According to r2SCAN meta-GGA, interstitial Br in NiAl (Pm-3m) (most stable site, Br next to 4 Ni and 4 Al, Br taken from HBr with release of H2) (remark: not checked against measurements; the small cell strains the interstitial, raising its energy) has a solution energy E$_{sol}$ excluding zero-point energy of 8.37 eV and a dissolution energy including zero-point vibrational energy of 8.38 eV. According to r2SCAN meta-GGA, wurtzite AlN with B on 20.8% of the cation sites (stress-free, one quasi-random Al38B10N48 cell, single domain) (remark: not checked against measurements) has a piezoelectric stress constant e33 of 0.86 C/m², a piezoelectric stress constant e31 of -0.32 C/m², a piezoelectric stress constant e15 of -0.09 C/m² and an effective piezoelectric stress coefficient e$_{31}$,f of a clamped film of -0.58 C/m².